Calculated properties

Ni$_{2}$ScSi$_{2}$ in I4/mmm by r2SCAN (remark: not checked against measurements) → Sc s-orbital share of the PDOS at E$_{F}$ 1 %, percentage Sc d character of the projected density of states at the Fermi level 26 %, Si s-orbital share of the PDOS at E$_{F}$ 2 %, Si p-orbital share of the PDOS at E$_{F}$ 20 %, percentage Si d character of the projected density of states at the Fermi level 1 %, Ni s-orbital share of the PDOS at E$_{F}$ 2 %
reaction Ti(cyclo[CCHCHCHCH])(N(CH3)2)3* → Ti(N(CH3)2)3* + cyclo[CCHCHCHCH]* on Al-terminated γ-TiAl(110) by harmonic transition-state theory on rev-vdW-DF2 (remark: this method missed its lab check on barriers; a lower path, on which other bonds change too, may exist; the barrier may be too low, as DFT didn't follow the whole path) → log10 k$_{f}$(200 °C) in s⁻¹ 5.9, log10 k$_{f}$(300 °C) in s⁻¹ 7.0, log10 k$_{f}$(400 °C) in s⁻¹ 7.7, log10(k$_{rev}$/s⁻¹) at 300 °C, per site at unit coverages 1.6
gaseous CH3SCH2 by ωB97M-V//ωB97X-D3(BJ) (remark: not checked against measurements) → ionization energy (adiabatic) 6.96 eV
wurtzite GaN with 8.33% Zn and 8.33% Si on the cation sublattice, (0001) film at -2% biaxial strain, one quasi-random Ga40Zn4Si4N48 cell by r2SCAN+rVV10 (remark: not checked against measurements) → low-frequency dielectric constant for E ⊥ c, clamped cell 9.26, static dielectric constant along c at fixed strain 10.65
InGaZnO$_{4}$ in the amorphous state, In atom (bonded to 6 O; to 5 O without the defect; 3.20 Å from the defect) at interstitial H (charge -1; as a hydroxyl; nearest metals Ga at 2.4 Å, In at 2.5 Å, In at 2.7 Å, In at 2.9 Å and In at 3.1 Å) by HSE06 on r2SCAN geometries (remark: such values missed their lab check, which had only other elements; a learned potential made the glass; metals trap two of the electrons, and in HSE06 such forms are almost never as stable as charge +1; includes a lasting rearrangement of the glass) → C_Q(¹¹⁵In) -228 MHz
an extra Bi atom in organosilicate glass (SiCOH) with one methyl group to each Si, mean over cells' lowest sites by HSE06 on r2SCAN geometries (remark: not checked against measurements; the glass is a bond-switching model) → (+2/+1) double donor level above the valence band 1.12 eV, (+1/0) donor level above the valence band 2.89 eV, (0/-1) acceptor level above the valence band 5.23 eV
H$_{2}$O$_{2}$-mediated oxidation of the SiGe model compound Si(GeH$_{3}$)(OH)$_{2}$–H at the Si–H bond in water, 3 further explicit waters, etchant at 1 mol/L, multistep oxidation by ωB97M-V/SMD//B3LYP-D4 (remark: this method missed its lab check) → gas-phase electronic contribution to ΔG‡ at 25 °C 8.9 kJ/mol, implicit solvation term in ΔG‡ (25 °C) 56.8 kJ/mol, zero-point energy contribution to the Gibbs free energy of activation at 25 °C 1.7 kJ/mol, ΔH$_{therm}$ contribution to ΔG‡(25 °C) -4.8 kJ/mol, ΔG‡ − ΔH‡ at 25 °C (entropic term, −TΔS‡) 61.6 kJ/mol
diamond cubic silicon in Fd$\bar{3}$m, vanadium interstitial, charge +2, 3 unpaired electrons by PBEsol (partly with r2SCAN force constants) + T-matrix (remark: not checked against measurements; leaves out scattering by the defect's spin or reorientation) → phonon frequency at the scattering resonance 6.5 THz
Mo(PF$_{2}$)/Mo(110) by rev-vdW-DF2 (remark: some starts fell apart, so it may be short-lived) → Bader net charge Q$_{ads}$ -0.59 e, ΔΦ (after minus before adsorption) at one adsorbate per 1.12 nm² 0.13 eV, ω$_{max}$ of the adsorbate (harmonic) 667 cm^-1
an isolated pair of neutral Se and Cd atoms, lowest electronic state found, spin-unrestricted by scalar-relativistic r2SCAN → ⟨S²⟩ at 2.2 Å 0.00, ⟨S²⟩ at 2.4 Å 0.00
amorphous mixed oxide of indium, gallium and zinc in the atomic proportions 3:1:1, In atom (bonded to 6 O at 2.10 to 2.51 Å), defect-free, quenched sample 2 by r2SCAN (remark: such values missed their lab check, which had only other elements; a learned potential made the glass) → C_Q(¹¹⁵In) -233 MHz, asymmetry parameter of the nuclear quadrupole interaction 0.57
adsorbate-free Ru(0001), surface Ru atom (bonded to 9 Ru, and to N of the adsorbate; 0.1 Å above the adsorbate-free surface's top heavy atom; one of 3 alike) beside the adsorbed product of the step NMe2* → NMe* + CH3* (earlier: NMe2 is adsorbed alone), coverage 0.99 per nm² by RPBE ΔSCF on r2SCAN+rVV10 geometries (remark: its lab check passed, but had no case like this; the product may have lower forms) → Ru 3d5/2 BE (vs. E$_{F}$, one-point calibration to experiment) 279.89 eV, Ru 3d5/2 binding energy shift relative to the substrate peak -0.11 eV
Ta$_{4}$N$_{3}$ in I4/mmm, diffusion of tantalum-site aluminum via tantalum vacancies, an ordered alloy by optB86b-vdW on r2SCAN geometries (remark: the same calculation in r2SCAN missed its lab check) → activation energy of diffusion at a fixed vacancy concentration 3.62 eV
a 6-atom Co cluster on bare TiN(111), ending in Ti, unreacted with the surface by PBEsol (remark: the same calculation in r2SCAN+rVV10 missed its lab check; the slab's magnetism may be an artefact) → energy of the heaped or upright form less the flat-lying form 1.72 eV
stack of HfO$_{2}$ (monoclinic, (010) orientation) between TiN(001) electrodes with its oxygen content raised by 3.7 atoms/nm², Ti atom (bonded to 5 N at 2.06 to 2.13 Å; 2.2 Å from the defect's centre; 2.1 Å into the electrode from the electrode's outer plane) at an N vacancy (4.2 Å into the electrode from the electrode's outer plane) in a stack by PBEsol ΔSCF on r2SCAN geometries (remark: atoms' shifts narrowly missed their lab check; one small model of the interface) → Ti 2p3/2 BE (vs. E$_{F}$, calibrated to one measured line) 455.24 eV, Ti 2p binding energy shift with respect to the average peak position within the electrode without the defect -0.19 eV, initial-state term of the Ti 2p XPS chemical shift, measured from the mean peak position within the electrode of the model without the defect -0.22 eV, screening term of ΔBE(Ti 2p) vs. avg. BE inside the electrode without the defect 0.03 eV
Si_Zn + H near the interface of amorphous HfO$_{2}$ on amorphous InGaZn$_{4}$O$_{7}$, 2.3 Å into the amorphous InGaZn4O7 from interface 1 by r2SCAN (remark: one site in one model; not checked against measurements) → DFT reaction energy of passivation against H$_{2}$ molecules, E$_{F}$ at mid-gap in amorphous InGaZn$_{4}$O$_{7}$ (negative values exothermic) -1.04 eV